Within r2SCAN meta-GGA, rock-salt CaTe is found to have a magnetization M of 0.00 Bohr magnetons per atom. lacunar spinel GaNb4Se8 was studied in HSE06 hybrid DFT, where its calculated lowest direct bandgap equals 1.21 eV. Within r2SCAN meta-GGA, Sc3Ni13B2 in P6/mmm, no. 191 is found to have a modulus of rigidity (G) of 89 GPa and a Young modulus of 229 GPa. Within r2SCAN meta-GGA, Rh3PdBe3 in I4mm, no. 107 is found to have a formation enthalpy of -0.53 eV/atom. The (1-10) surface of KCu15InGa8Al7Te32 in P1, no. 1 was studied in r2SCAN meta-GGA, where its surface energy σ equals 0.30 J/m2. Within r²SCAN+rVV10, the (211) surface of Na2CdSe2 in Ibam, no. 72 is found to have a surface energy σ of 0.43 J/m2. Within r2SCAN meta-GGA, Zr5Ge3 in P63/mcm, no. 193 is found to have a B0 of 129 GPa. Within r2SCAN meta-GGA, ThSiO in Cmcm, no. 63 is found to have a B0 of 132 GPa. Hf5Si3N in P63/mcm, no. 193 was studied in DFT (PBEsol), where its volumetric mass density equals 11.50 g/cm^3, its energy relative to competing phases equals -21 meV/atom and its electronic DOS g(EF) equals 0.31 per eV per atom. cubic SrVO3 was studied in r2SCAN meta-GGA, where its magnetization M equals 0.20 Bohr magnetons per atom. The (0001) surface of Bi7Se11 in R-3m, no. 166 was studied in r²SCAN+rVV10, where its surface energy σ equals 0.15 J/m2. MgZr3N4 in Pm-3m, no. 221 was studied in r2SCAN meta-GGA, where its B0 equals 245 GPa. The (0001) surface of 2H-LiNbSe2 in P63/mmc, no. 194 was studied in r²SCAN+rVV10, where its valence band maximum below the vacuum level equals 2.27 eV. Within HSE06 hybrid DFT, LiAgAu2Ti2O6 in C2/m, no. 12 is found to have a calculated lowest direct bandgap of 2.43 eV and a calculated band gap in the presence of spin-orbit coupling of 1.56 eV. Within r2SCAN meta-GGA, V4SiSb2 in I4/mcm, no. 140 is found to have a cell volume per atom of 16.9 Å3/atom. Within r2SCAN meta-GGA, Al5O6(AsO4) in P1, no. 1 is found to have a cell volume per atom of 9.7 Å3/atom.